r2SCAN meta-GGA predicts that Lu₂BiSc(BO₃)₄ (No. 1) has a formation energy from the elements of -2.96 eV/atom.

r²SCAN, harmonic predicts that ZnTi₂N₃ (No. 160) has a minimum optical phonon frequency at q = 0 (r2SCAN, imaginary given as negative) of 93 1/cm, a maximum Γ-point phonon frequency ω_max (r²SCAN, no non-analytic term correction) of 743 1/cm, a lowest phonon frequency at cell-doubling wave vectors from r2SCAN (negative values denote imaginary modes) of 46 1/cm, a wavenumber of the largest imaginary mode at the r²SCAN level (written as negative, 0 if absent) of 0 1/cm, a maximum phonon energy ħω_max (r²SCAN) of 744 1/cm and an avg. phonon freq. (DFT, r2SCAN) of 357 1/cm.

r2SCAN meta-GGA predicts that Hf₂TiN (001) (No. 71) has a workfunction of 3.42 eV.

r2SCAN meta-GGA gives BaGeSe₂ (No. 57) a theoretical density of 4.78 g/cm3, a decomposition energy (negative if stable) of 117 meV atom⁻¹ and a cohesive energy of 4.02 eV/atom.

r2SCAN meta-GGA predicts that Co3Be2Al (P-3m1) has a theoretical density of 6.45 g/cm3, a decomposition energy (negative if stable) of 50 meV atom⁻¹, a cohesive energy of 4.48 eV/atom and a N(E_F) of 0.52 per eV per atom.

r²SCANh gives MnBe2P2 (P-3m1) a formation energy from the elements of -0.45 eV/atom.

r2SCAN meta-GGA predicts that TaCuGa₂ (212) (No. 123) has a workfunction of 4.44 eV.

r²SCAN+U predicts that Mg₃Mo₃O₈ (No. 4) has a volume per atom of 11.6 A^3/atom.

r2SCAN meta-GGA gives Pd₅As (No. 12) a Wulff-averaged surface energy of 1.38 J m-2, a Wulff area fraction of the main facet family of 22 %, a Wulff shape flatness of 1.02, an elongation of the Wulff shape of 1.01, a Wulff shape sphericity Ψ of 0.96 and a formation energy of a 5-nanometer particle of -0.110 eV/atom.

r2SCAN meta-GGA gives LuNiSn (No. 62) a volume per atom of 19.2 A^3/atom.

r2SCAN meta-GGA predicts that Zr6Pd2Hg (I4/mmm) has a compression modulus of 122 GPa.

DFT (PBEsol) gives Hf₃P₂S₂ (No. 65) a G of 70 GPa and a modulus of elasticity of 172 GPa.